r2SCAN with HSE06 band edges predicts that La_Sr in SrTiN2 [P4/nmm] (remark: further charges may be stable; Its formation energy is below zero at every Fermi level, so either the crystal takes up this defect in bulk, or a competing phase that would limit it isn't listed) has a transition level above valence band (+1/0) of 1.95 eV and a transition level below conduction band (+1/0) of 0.01 eV. r2SCAN+rVV10 with HSE06 band edges gives F on Te's site in Ag2SnTe2Se [Cmc21] (remark: further charges may be stable) a transition level above valence band (+1/-1) of 0.32 eV and a transition level below conduction band (+1/-1) of 0.22 eV. r2SCAN with HSE06 band edges predicts that F on O's site in Ba2(BO3)Br [P-3m1] (remark: further charges may be stable) has a transition level above valence band (+1/0) of 3.79 eV and a transition level below conduction band (+1/0) of 1.10 eV. HSE06 predicts that Sn_In in ZnInPS [R3m] (remark: further charges may be stable) has a transition level above valence band (+1/0) of 1.68 eV and a transition level below conduction band (+1/0) of 0.02 eV. HSE06 gives substitutional vanadium on the strontium site in ordered Ba0.8Sr0.2O [I4/m] (remark: further charges may be stable) a transition level above valence band (+3/+2) of 0.48 eV, a transition level below conduction band (+3/+2) of 3.01 eV, a transition level above valence band (+2/+1) of 3.09 eV and a transition level below conduction band (+2/+1) of 0.40 eV. r2SCAN+rVV10 with HSE06 band edges gives F_Te in SbAsTeSe2 [R3m] (remark: further charges may be stable) a transition level above valence band (+1/-1) of 0.48 eV and a transition level below conduction band (+1/-1) of 0.01 eV. r2SCAN with HSE06 band edges predicts that V_O in LuBiO3 [Pnma] (8d site (0.18, 0.56, 0.67)) (remark: further charges may be stable) has a transition level above valence band (+2/0) of 2.07 eV and a transition level below conduction band (+2/0) of 1.89 eV. HSE06 predicts that the (Zn_Ga + Li_i) complex in monoclinic gallium oxide has a transition level above valence band (+2/+1) of 0.38 eV, a transition level below conduction band (+2/+1) of 3.80 eV, a transition level above valence band (+1/0) of 0.52 eV and a transition level below conduction band (+1/0) of 3.67 eV.